First-principles data

When RuSc5 [C2/m] is calculated with r2SCAN+rVV10, the G is 39 GPa and the Young's modulus E is 99 GPa. We ran DFT (PBEsol) on L21 Au2InZr and found that its G is 29 GPa and its Young's modulus E is 82 GPa. We ran r2SCAN meta-GGA on GePd2Y [Pnma] and found that its G is 46 GPa and its Young's modulus E is 123 GPa. When Rb2Se3Zr [C2/c] is calculated with r2SCAN+rVV10, the G is 8 GPa and the Young's modulus E is 22 GPa.